1. Tl3BiTe4 (I4/mmm): PBEsol formation energy per atom -0.18 eV atom⁻¹
2. ordered CuGaTe0.5Se1.5 (C2): r2SCAN formation energy per atom -0.51 eV atom⁻¹
3. ordered Ba3Mg0.5Zn0.5S4 (R32): PBEsol formation energy per atom -1.86 eV atom⁻¹
4. lead tin oxide Pb3SnO (Pm-3m): r2SCAN formation energy per atom -0.31 eV atom⁻¹
5. calcium vanadium oxide CaVO3 (Cmcm): HSE06 formation energy per atom -2.95 eV atom⁻¹
6. YSbO3 (R3m): PBEsol formation energy per atom -2.43 eV atom⁻¹
7. strontium silver zinc germanide SrAgZnGe2 (I-4m2): r2SCAN+SOC (remark: doubtful: it includes the strain energy of another functional's geometry) formation energy per atom -0.40 eV atom⁻¹
8. zinc gallium tin nitride ZnGa2SnN4 (Pmm2): PBEsol formation energy per atom -0.26 eV atom⁻¹
9. CoIr3Sb4TeSe3 (R3): r2SCAN formation energy per atom -0.42 eV atom⁻¹
10. zinc hafnium tin oxide Zn2HfSnO6 (R3): WC formation energy per atom -2.08 eV atom⁻¹
11. MnSnBr6 (R-3): PET-OMat-S (machine-learned potential) formation energy per atom -0.79 eV atom⁻¹
12. AgNiIn3 (P3m1): HSE06 (remark: doubtful: it includes the strain energy of another functional's geometry) formation energy per atom -0.11 eV atom⁻¹
13. LuInOS (Cmme): r2SCAN formation energy per atom -2.00 eV atom⁻¹
14. manganese cobalt iron nitride MnCo2FeN (P4/mmm): LDA formation energy per atom -0.16 eV atom⁻¹
15. Ga6N2SbAs3 (P1): r2SCAN formation energy per atom -0.25 eV atom⁻¹
16. Sc4Sb3Se (Pm-3m): PBEsol formation energy per atom -1.16 eV atom⁻¹
17. Be2Ge2PBiAs2 (C2): PBEsol+D3(BJ) formation energy per atom -0.03 eV atom⁻¹
18. barium silver molybdenum sulfide BaAg2MoS4 (I222): MACE-MPA-0 (machine-learned potential) (remark: not the ground state; doubtful: it relaxed to a cell whose proportions differ from the given one's by over 8%) formation energy per atom -0.67 eV atom⁻¹
19. potassium platinum telluride K2PtTe2 (Cmc21): PBEsol formation energy per atom -0.77 eV atom⁻¹
20. LaN (P63/mmc): HSE06 formation energy per atom -1.34 eV atom⁻¹ [experiment: LaN (NaCl type, Fm-3m): formation enthalpy -72 kcal/mol]
21. Cu-Sn compound Cu5Sn (C2/m): PBEsol formation energy per atom 0.01 eV atom⁻¹
22. Y2PbSnO6 (R-3): TM (remark: doubtful: it includes the strain energy of another functional's geometry) formation energy per atom -2.51 eV atom⁻¹
23. BSiGeP (Cc): HSE06 formation energy per atom -0.11 eV atom⁻¹
24. Mg-Ir-Pd-In compound Mg3Ir2PdIn3 (P-62m): r2SCAN formation energy per atom -0.36 eV atom⁻¹